formula	space group	functional	density of states within about 0.2 eV of the Fermi level [states/eV per atom]
Rh2NiSe6	C2/m	GGA-PBEsol	0.418